Computed values

Task: estimate the DFT (PBEsol) result for GaInCo<sub>2</sub>Ir<sub>2</sub>Hf<sub>2</sub> (P-4m2) (P-4m2 order with 67% unlike pairs).
Answer: unit-cell parameter a 4.181 Å, c-axis lattice parameter 6.891 Å, D<sub>calc</sub> 14.39 g/cc and mean distance to the closest neighbouring atom 2.680 Å